r²SCAN predicts that CoAg6Sn (P4/nmm) has a largest atomic magnetic moment of 2.14 μ_B and an absolute value of the spin polarization at EF of 23 %.

r²SCAN+rVV10 gives ZrCr₂ZnSe₆ (Cm, #8) (remark: the magnetic order is undecided) a largest atomic magnetic moment of 2.91 μ_B, a Js of 0.32 T and a lowest energy among non-FM spin configurations, referenced to FM of 0.0 meV per magnetic atom.

r²SCAN gives CrAlZn₃N₄ (P1, #1) (remark: the magnetic order is undecided) a largest atomic magnetic moment of 1.75 μ_B, a Js of 0.14 T, an absolute value of the spin polarization at EF of 15 % and a lowest energy among non-FM spin configurations, referenced to FM of 0.0 meV per magnetic atom.

r²SCAN predicts that Fe₃Cr₃BP₂ (P6̄2m, #189) has a largest atomic magnetic moment of 2.33 μ_B, a Js of 0.00 T, an absolute value of the spin polarization at EF of 0.00 % and a lowest energy among non-FM spin configurations, referenced to FM of -80 meV per magnetic atom.